First-principles data

Task: estimate the TM result for AlNi2Ti3 (P4/mmm, No. 123) (remark: doubtful: it includes the strain energy of another functional's geometry).
Answer: energy of formation -0.34 eV per atom

Q: What does HSE give for TaSn2S3Te2Se (Cm) (remark: doubtful: it includes the strain energy of another functional's geometry)?
A: The energy of formation is -0.43 eV per atom.

Task: estimate the GGA-PBEsol result for MnGe3SSe3 (Cm, No. 8) (remark: not the ground state).
Answer: energy of formation -0.25 eV per atom

Task: estimate the r2SCAN+rVV10 result for Mg3Y2Co2 (Cmmm) (remark: doubtful: it includes the strain energy of another functional's geometry).
Answer: energy of formation -0.04 eV per atom